First-principles data

formula	space group	system	measured	functional	remark	result
scandium vanadium oxide (ScV2O6)	Cm	start: HSE06	-	spin-polarised G0W0@HSE06	-	HSE06+G0W0 offset of the lowest empty d level above the conduction band minimum 0.00 eV
zinc indium tin oxide (ZnIn2SnO6)	R3	(10-14) surface	-	r2SCAN+rVV10	-	E_surf 1.49 J/m^2
LaY3S6	P21/m	-	-	AMSET without the carriers' screening of phonons (r2SCAN's bands fitted to HSE06's, with spin-orbit coupling)	-	ratio of POP to total scattering rate for electrons in the pristine crystal at T = 600 K 97 %; ratio of the maximum n-type power factor along the best axis to the worst-axis power factor at the same carrier concentration (AMSET, 600 K) 11.1; (S²σ)_max along the best-performing axis (n-type, T = 600 K, AMSET) 5.8 μW/(cm K²); electron conductivity σ_n at 600 K (10¹⁹ electrons/cm³, AMSET) 13 S/cm; AMSET carrier mobility at an n-type doping level of 10¹⁹ cm⁻³ and T = 600 K 8 cm²/Vs
spinel ZnIn2O4	-	-	-	r2SCAN0	-	magnetic moment per atom 0.00 μB per atom
Ca30FeVO32	P4/mmm	-	-	r2SCAN+U	without scattering by spins	r2SCAN+U phonon thermal conductivity in the a direction at room temperature from Boltzmann transport theory 12.51 W m⁻¹ K⁻¹; lattice thermal conductivity along the b axis at room temperature (BTE, r2SCAN+U) 12.51 W m⁻¹ K⁻¹; κ_L along c at room temperature (r2SCAN+U, phonon BTE) 13.00 W m⁻¹ K⁻¹; phonon thermal conductivity κ_ph in the direction where it is highest, from the Boltzmann equation with r2SCAN+U at room temperature 13.00 W m⁻¹ K⁻¹; average κ_L at room temperature without isotope scattering (r2SCAN+U, phonon BTE) 12.78 W m⁻¹ K⁻¹
Nb2CuAl3	R-3m	-	-	r2SCAN+rVV10	-	formation enthalpy -0.48 eV/atom
technetium germanide (Tc2Ge)	I4/mmm	-	-	DFT-r2SCAN	-	formation enthalpy -0.11 eV/atom
Pr-Cu-Sn compound PrCu2Sn2	I4/mmm	(105) surface	-	r2SCAN+rVV10	-	E_surf 1.04 J/m^2
4H polytype of PbI2	-	-	-	HSE06+D3	-	magnetic moment per atom 0.00 μB per atom
Cu3TaTe2Se2	Cmm2	-	-	r2SCAN+rVV10	-	bulk modulus 40 GPa
Ag2AlBS4 (110) surface	I-4	-	-	r2SCAN+rVV10	-	E_surf 0.86 J/m^2
rubidium hafnium sulfide (Rb2HfS3)	Pnma	-	-	r2SCAN+rVV10	-	bulk modulus 28 GPa
Sc(TeO3)F	Pnna	-	-	DFT-r2SCAN	-	magnetic moment per atom 0.00 μB per atom
SrZnSbF	P4/nmm	-	-	r2SCAN+rVV10	without spin-orbit coupling	computed E_g 0.17 eV
In2SeS2	I41md	-	-	r2SCAN+rVV10	-	D_calc 4.10 g/cm^3; energy above the convex hull of competing phases 70 meV atom⁻¹; atomisation energy per atom 3.50 eV/atom
Ca5Al2Bi6	Pbam	-	-	r2SCAN+rVV10	-	lowest Drude plasma frequency in any crystal direction 0.95 eV; free-carrier plasma frequency along the direction where it is highest 2.20 eV; plasma energy along the a direction 2.20 eV; ω_p (E ∥ b) 0.95 eV; plasma frequency along the c axis 1.90 eV; r.m.s. velocity on the Fermi surface 4.44 10⁵ m/s
EuRu2CP	Cmcm	-	-	DFT-r2SCAN	-	1/α at 30.4 nm (TDDFT) 18.8 nm; 1/α at 58.4 nm (TDDFT) 9.2 nm; R(30.4 nm) from TDDFT 1.37 %; R(58.4 nm) from TDDFT 10.4 %
SrLa2O4	Fd-3m	-	-	DFT-HSE06	-	computed smallest direct gap 5.16 eV; D_calc 5.22 g/cm^3; energy above the convex hull of competing phases 61 meV atom⁻¹
Sr2Au6Ge3	P-62m	(10-10) surface	-	DFT-r2SCAN	-	electron work function 4.25 eV
Al2Si2O7	C2/c	-	-	r2SCAN+U	-	four-phonon contribution to the total scattering rate of heat-carrying phonons at room temperature (BTE, r2SCAN+U) 7.7 %; enhancement of lattice thermal conductivity by isotopic purification at room temperature (r2SCAN+U) 0.3 %
magnesium tungsten nitride (Mg3WN4)	Pmn21	-	-	DFT-HSE06	-	lattice thermal conductivity along the a axis at room temperature from the Boltzmann transport equation with HSE06 37.02 W m⁻¹ K⁻¹; bb component of the lattice thermal conductivity tensor at room temperature (BTE with HSE06 force constants) 30.37 W m⁻¹ K⁻¹; BTE-predicted c-direction phonon thermal conductivity κ_ph at room temperature in HSE06 39.21 W m⁻¹ K⁻¹; mean free path above which phonons carry half of the heat at room temperature (Boltzmann transport, HSE06) 197.8 nm; mean lattice contribution to the thermal conductivity at room temperature with all elements monoisotopic (Boltzmann equation, HSE06) 36.90 W m⁻¹ K⁻¹; 4-phonon scattering normalised by total scattering for heat-transporting modes at room temperature (phonon Boltzmann equation, HSE06 hybrid DFT) 2.2 %
BaSnO2	P21/c	-	-	HSE06, of the electrons alone, at long wavelengths	-	n_max − n_min 0.100; optical refractive index 2.193
Au-Ga compound Au2Ga3	P-3m1	-	-	r2SCAN+rVV10	-	D_calc 10.76 g/cm^3; atomisation energy per atom 3.46 eV/atom; electronic DOS g(E_F) 0.331 per eV per atom
Hf-Pt-Zn compound Hf2Pt3Zn	P-3m1	(10-10) surface	-	DFT-r2SCAN	-	E_surf 1.58 J/m^2
zirconium niobium germanide (Zr2NbGe2)	P4/mbm	-	-	DFT-r2SCAN	-	intermediate-to-maximum principal plasma frequency ratio 1; planar-surface α_s 48 %; daylight transmittance at a film thickness of 10 nm 29 %; localized surface plasmon resonance quality factor −ε_1/ε_2 at 633 nm 0.00; reflectance R at λ = 633 nm 48 %; reflectance difference between polarizations at 633 nm 9 points
samarium silver selenide (SmAg3Se3)	R-3	-	-	DFT-r2SCAN	-	G 21 GPa; Young modulus 55 GPa
Co-Pt-Al compound CoPtAl	Cmcm	-	-	DFT-r2SCAN	-	cell volume per atom 13.5 Å^3/atom
Zr-Zn-Sn compound Zr5ZnSn3	P63/mcm	-	-	DFT-r2SCAN	-	D_calc 7.60 g/cm^3; energy above the convex hull of competing phases -49 meV atom⁻¹; atomisation energy per atom 5.06 eV/atom; electronic DOS g(E_F) 0.67 per eV per atom
Nb-Ru compound Nb4Ru	R-3m	(01-15) surface	-	DFT-r2SCAN	-	E_surf 2.50 J/m^2
gallium titanium oxide (Ga4TiO8)	C2/m	temperature: 300, grain: 20	-	Boltzmann equation in PET-MAD, on a structure that the potential relaxed and DFT didn't	-	mean phonon thermal conductivity κ_ph at room temperature and 20 nm grain size from the Boltzmann transport equation with a machine-learned interatomic potential 4.04 W m⁻¹ K⁻¹
Ag2HgSI2	Cmc21	-	Ag2HgSI2 (orthorhombic): density 6.35 g/cm³ (X-ray density)	rev-vdW-DF2	-	D_calc 6.23 g/cm^3; energy above the convex hull of competing phases 0 meV atom⁻¹
potassium zirconium tin fluoride (KZrSnF7)	Pmna	gap: G0W0, wavelength: 589, thickness: 500	-	G0W0@r2SCAN	-	computed G0W0 band gap to which the spectrum is shifted 7.36 eV